DFT results

- Ca<sub>2</sub>RuSn<sub>2</sub> (C2/m, no. 12): r2SCAN meta-GGA EFG V<sub>zz</sub> (Ru) -4.56 ×10²¹ V/m², asymmetry parameter of the electric field gradient at Ru 0.09, Ru NQCC (absolute value) 50.7 MHz, highest Ru NQR frequency 15.2 MHz
- τ-Ta<sub>2</sub>Co<sub>21</sub>B<sub>6</sub>: r2SCAN meta-GGA EFG V<sub>zz</sub> (Ta) 0.00 ×10²¹ V/m², EFG V<sub>zz</sub> (B) 0.35 ×10²¹ V/m², asymmetry parameter of the electric field gradient at B 0.00, B NQCC (absolute value) 0.342 MHz, highest B NQR frequency 0.171 MHz
- cotunnite-type PbBr<sub>2</sub>: r²SCAN+rVV10 EFG V<sub>zz</sub> (Pb) 4.72 ×10²¹ V/m², asymmetry parameter of the electric field gradient at Pb 0.80
- V<sub>2</sub>Ni<sub>6</sub>Ir (C2/m, no. 12): r2SCAN meta-GGA EFG V<sub>zz</sub> (V) 0.48 ×10²¹ V/m², asymmetry parameter of the electric field gradient at V 0.88, V NQCC (absolute value) 0.608 MHz, highest V NQR frequency 0.119 MHz
- Lu5GaS9 (P-1): r2SCAN meta-GGA EFG V<sub>zz</sub> (Ga) -3.07 ×10²¹ V/m², asymmetry parameter of the electric field gradient at Ga 0.25, Ga NQCC (absolute value) 12.7 MHz, highest Ga NQR frequency 6.41 MHz
- double perovskite Ba<sub>2</sub>LuSbO<sub>6</sub>: r2SCAN meta-GGA EFG V<sub>zz</sub> (Ba) 0.00 ×10²¹ V/m², EFG V<sub>zz</sub> (Lu) 0.00 ×10²¹ V/m², EFG V<sub>zz</sub> (Sb) 0.00 ×10²¹ V/m², EFG V<sub>zz</sub> (O) 7.14 ×10²¹ V/m², asymmetry parameter of the electric field gradient at O 0.00, O NQCC (absolute value) 4.42 MHz
- CsIr2Sb2 (I4/mmm): r²SCAN+rVV10 EFG V<sub>zz</sub> (Cs) -7.37 ×10²¹ V/m², asymmetry parameter of the electric field gradient at Cs 0.00, Cs NQCC (absolute value) 0.611 MHz, highest Cs NQR frequency 0.131 MHz, EFG V<sub>zz</sub> (Sb) -11.3 ×10²¹ V/m², asymmetry parameter of the electric field gradient at Sb 0.00
- La<sub>2</sub>AgIn (Pmm2, no. 25): r2SCAN meta-GGA EFG V<sub>zz</sub> (Ag) 3.83 ×10²¹ V/m², asymmetry parameter of the electric field gradient at Ag 0.32, EFG V<sub>zz</sub> (In) 6.10 ×10²¹ V/m², asymmetry parameter of the electric field gradient at In 0.40, In NQCC (absolute value) 114 MHz, highest In NQR frequency 18.7 MHz
- NiIn3 (Cmcm): r2SCAN meta-GGA EFG V<sub>zz</sub> (Ni) -1.29 ×10²¹ V/m², asymmetry parameter of the electric field gradient at Ni 0.49, Ni NQCC (absolute value) 5.05 MHz, highest Ni NQR frequency 2.62 MHz
- Ca<sub>2</sub>RhGa<sub>2</sub> (C2/m, no. 12): r2SCAN meta-GGA EFG V<sub>zz</sub> (Rh) -3.31 ×10²¹ V/m², asymmetry parameter of the electric field gradient at Rh 0.79
- Na<sub>2</sub>CuIrF<sub>7</sub> (Imma, no. 74): r2SCAN meta-GGA EFG V<sub>zz</sub> (Cu) 25.6 ×10²¹ V/m², asymmetry parameter of the electric field gradient at Cu 0.10, Cu NQCC (absolute value) 136 MHz, highest Cu NQR frequency 68.1 MHz
- K4IBr2Cl (Imma): r²SCAN+rVV10 EFG V<sub>zz</sub> (I) -2.35 ×10²¹ V/m², asymmetry parameter of the electric field gradient at I 0.25, I NQCC (absolute value) 39.1 MHz, highest I NQR frequency 11.6 MHz, EFG V<sub>zz</sub> (Cl) 0.76 ×10²¹ V/m², asymmetry parameter of the electric field gradient at Cl 0.31
- π-phase Cr<sub>3</sub>Ni<sub>2</sub>N: r2SCAN meta-GGA EFG V<sub>zz</sub> (Cr) -4.27 ×10²¹ V/m², asymmetry parameter of the electric field gradient at Cr 0.49, Cr NQCC (absolute value) 15.5 MHz, highest Cr NQR frequency 8.05 MHz, EFG V<sub>zz</sub> (Ni) 1.85 ×10²¹ V/m², asymmetry parameter of the electric field gradient at Ni 0.30
- CuGa<sub>2</sub>Al (P2<sub>1</sub>/m, no. 11): r2SCAN meta-GGA EFG V<sub>zz</sub> (Cu) -0.26 ×10²¹ V/m², asymmetry parameter of the electric field gradient at Cu 0.93, Cu NQCC (absolute value) 1.40 MHz, highest Cu NQR frequency 0.795 MHz, EFG V<sub>zz</sub> (Ga) -2.64 ×10²¹ V/m², asymmetry parameter of the electric field gradient at Ga 0.11
- Fr<sub>2</sub>GaCl<sub>5</sub> (I4mm, no. 107): r²SCAN+rVV10 EFG V<sub>zz</sub> (Fr) 10.2 ×10²¹ V/m², asymmetry parameter of the electric field gradient at Fr 0.28, EFG V<sub>zz</sub> (Ga) 2.36 ×10²¹ V/m², asymmetry parameter of the electric field gradient at Ga 0.00, Ga NQCC (absolute value) 9.78 MHz, highest Ga NQR frequency 4.89 MHz
- CuP3O9 (Cc): r2SCAN meta-GGA EFG V<sub>zz</sub> (Cu) -1.10 ×10²¹ V/m², asymmetry parameter of the electric field gradient at Cu 0.24, Cu NQCC (absolute value) 5.86 MHz, highest Cu NQR frequency 2.96 MHz
- Ca<sub>2</sub>Ir<sub>3</sub>CuGe<sub>4</sub> (P-4m2, no. 115): r2SCAN meta-GGA EFG V<sub>zz</sub> (Ca) 1.47 ×10²¹ V/m², asymmetry parameter of the electric field gradient at Ca 0.43, Ca NQCC (absolute value) 1.45 MHz, highest Ca NQR frequency 0.305 MHz, EFG V<sub>zz</sub> (Cu) 3.96 ×10²¹ V/m², asymmetry parameter of the electric field gradient at Cu 0.00
- Sr<sub>2</sub>AgSn<sub>8</sub> (P4/mmm, no. 123): r2SCAN meta-GGA EFG V<sub>zz</sub> (Sr) -0.45 ×10²¹ V/m², asymmetry parameter of the electric field gradient at Sr 0.00, Sr NQCC (absolute value) 3.29 MHz, highest Sr NQR frequency 0.549 MHz
- MnPd<sub>6</sub>Al<sub>5</sub> (Cmmm, no. 65): r2SCAN meta-GGA EFG V<sub>zz</sub> (Mn) 0.23 ×10²¹ V/m², asymmetry parameter of the electric field gradient at Mn 0.24, Mn NQCC (absolute value) 1.85 MHz, highest Mn NQR frequency 0.547 MHz
- Au<sub>5</sub>Zn<sub>4</sub>Sn (P4/mmm, no. 123): r2SCAN meta-GGA EFG V<sub>zz</sub> (Sn) 1.77 ×10²¹ V/m², asymmetry parameter of the electric field gradient at Sn 0.00
- Yb<sub>2</sub>CuGe<sub>4</sub>O<sub>12</sub> (P-1, no. 2): r²SCAN+U EFG V<sub>zz</sub> (Cu) -15.3 ×10²¹ V/m², asymmetry parameter of the electric field gradient at Cu 0.02, Cu NQCC (absolute value) 81.3 MHz, highest Cu NQR frequency 40.7 MHz
- La<sub>3</sub>Zn<sub>2</sub>In (Cmmm, no. 65): r2SCAN meta-GGA EFG V<sub>zz</sub> (Zn) -0.40 ×10²¹ V/m², asymmetry parameter of the electric field gradient at Zn 0.67, Zn NQCC (absolute value) 1.19 MHz, highest Zn NQR frequency 0.333 MHz, EFG V<sub>zz</sub> (In) -3.81 ×10²¹ V/m², asymmetry parameter of the electric field gradient at In 0.82
- Ta<sub>2</sub>FePd (P4/mmm, no. 123): r2SCAN meta-GGA EFG V<sub>zz</sub> (Pd) -2.49 ×10²¹ V/m², asymmetry parameter of the electric field gradient at Pd 0.00, Pd NQCC (absolute value) 39.8 MHz, highest Pd NQR frequency 11.9 MHz
- Sr<sub>2</sub>Rh<sub>9</sub>B<sub>6</sub> (P6/mmm, no. 191): r2SCAN meta-GGA EFG V<sub>zz</sub> (Sr) 10.5 ×10²¹ V/m², asymmetry parameter of the electric field gradient at Sr 0.00, Sr NQCC (absolute value) 77.1 MHz, highest Sr NQR frequency 12.8 MHz
- Y<sub>2</sub>Au<sub>4</sub>Al<sub>3</sub> (Cmce, no. 64): r2SCAN meta-GGA EFG V<sub>zz</sub> (Y) 3.53 ×10²¹ V/m², asymmetry parameter of the electric field gradient at Y 0.62
- Cu<sub>2</sub>ZnSbS<sub>4</sub> (I-42m, no. 121): r2SCAN meta-GGA EFG V<sub>zz</sub> (Cu) -1.41 ×10²¹ V/m², asymmetry parameter of the electric field gradient at Cu 0.00, Cu NQCC (absolute value) 7.49 MHz, highest Cu NQR frequency 3.74 MHz, EFG V<sub>zz</sub> (Zn) -0.97 ×10²¹ V/m², asymmetry parameter of the electric field gradient at Zn 0.00
- Sr<sub>2</sub>NbMoO<sub>6</sub> (C2/m, no. 12): r²SCAN+U EFG V<sub>zz</sub> (Sr) -3.63 ×10²¹ V/m², asymmetry parameter of the electric field gradient at Sr 0.46, Sr NQCC (absolute value) 26.8 MHz, highest Sr NQR frequency 4.39 MHz, EFG V<sub>zz</sub> (Nb) 0.86 ×10²¹ V/m², asymmetry parameter of the electric field gradient at Nb 0.61
- Mg<sub>2</sub>In<sub>4</sub>Bi<sub>3</sub> (P-1, no. 2): r²SCAN+rVV10 EFG V<sub>zz</sub> (Mg) -0.51 ×10²¹ V/m², asymmetry parameter of the electric field gradient at Mg 0.25, Mg NQCC (absolute value) 2.47 MHz, highest Mg NQR frequency 0.733 MHz
- Sr<sub>3</sub>LaMnCrO<sub>8</sub> (Amm2, no. 38): r²SCAN+U EFG V<sub>zz</sub> (La) -11.9 ×10²¹ V/m², asymmetry parameter of the electric field gradient at La 0.02, La NQCC (absolute value) 59.4 MHz, highest La NQR frequency 12.7 MHz, EFG V<sub>zz</sub> (Mn) 0.70 ×10²¹ V/m², asymmetry parameter of the electric field gradient at Mn 0.38
- Y<sub>3</sub>Mg<sub>2</sub>RhPt<sub>2</sub>Zn (Amm2, no. 38): r2SCAN meta-GGA EFG V<sub>zz</sub> (Zn) 3.21 ×10²¹ V/m², asymmetry parameter of the electric field gradient at Zn 0.34, Zn NQCC (absolute value) 9.47 MHz, highest Zn NQR frequency 2.78 MHz
- Y<sub>3</sub>Zn<sub>4</sub>Sn<sub>2</sub> (C2/m, no. 12): r2SCAN meta-GGA EFG V<sub>zz</sub> (Sn) -5.85 ×10²¹ V/m², asymmetry parameter of the electric field gradient at Sn 0.68
- Sc<sub>2</sub>Pd<sub>5</sub>Cu (Pbam, no. 55): r2SCAN meta-GGA EFG V<sub>zz</sub> (Sc) -0.27 ×10²¹ V/m², asymmetry parameter of the electric field gradient at Sc 0.12, Sc NQCC (absolute value) 1.44 MHz, highest Sc NQR frequency 0.309 MHz, EFG V<sub>zz</sub> (Cu) -3.24 ×10²¹ V/m², asymmetry parameter of the electric field gradient at Cu 0.49